Bi2CaO6 (P-31m, #162), (10-10) plane strained biaxially by +1%
functional: HSE06
lattice constant c: 5.096 Å
density: 6.841 g/cm³
mean distance to the nearest neighbour: 2.134 Å
shortest distance from Bi to its first shell of neighbours: 2.095 Å
longest distance from Bi to its first shell of neighbours: 2.108 Å
strain normal to the (10-10) plane: -0.739 %